{"compound": "OH-terminated amorphous SiO2 (4.1 OH nm⁻²)", "system": "reaction Mo(CO)6 → Mo(CO)5* + CO at a full inhibitor layer of bis(dimethylamino)dimethylsilane (bound by SiMe2(NMe2)2 + H* → SiC4H12N* + C2H7N; 2.1 per nm²), 1.45 nm² periodic slab, gas held at 10 Pa", "method": "transition-state theory on r2SCAN+rVV10", "remark": "not checked against measurements; one patch of a glass that a learned potential made; the slab has a lower form; with estimated vibrations", "log10 of the first-order rate constant for desorption of the gaseous product in s⁻¹ at 250 °C": 12.8, "log10 of the reactive uptake coefficient at 250 °C": -14.5}
{"compound": "amorphous Si3N4 with 4.3 NH2 and 4.3 NH per nm²", "system": "reaction N-H* + HBpin → N-B(pin)* + H2 (HBpin = pinacolborane), 1.16 nm² cell, gas at 10 Pa", "method": "transition-state theory on rev-vdW-DF2//r2SCAN+rVV10", "remark": "not checked against measurements; its edge-sharing tetrahedra may be unusually reactive; one patch of a glass that a learned potential made; the slab has a lower form", "log10 of the first-order rate constant for desorption of the gaseous product in s⁻¹ at 250 °C": 12.5}
{"compound": "OH-terminated amorphous HfO2 (6.7 OH nm⁻²)", "system": "reaction C4H12NOSi* + H2 → C4H13NOSi + H* at a full inhibitor layer of bis(dimethylamino)dimethylsilane (bound by SiMe2(NMe2)2 + H* → SiC4H12N* + C2H7N; 1.7 per nm²), 1.19 nm² periodic slab, gas held at 10 Pa", "method": "transition-state theory on r2SCAN+rVV10", "remark": "this method missed its lab check on layers' densities and losses; one patch of a glass that a learned potential made", "log10 of the first-order rate constant for desorption of the gaseous product in s⁻¹ at 250 °C": 4.8, "log10 of the reactive uptake coefficient at 250 °C": -20.9}